Computed values

YGaAl4N6 in Cm, no. 8; revPBE; computed VBM–CBM gap: 2.83 eV
LaSnAlTiO6 in F-43m, +1% uniaxial strain along [111]; SCAN (remark: doubtful: the cell isn't fully relaxed); computed VBM–CBM gap: 2.28 eV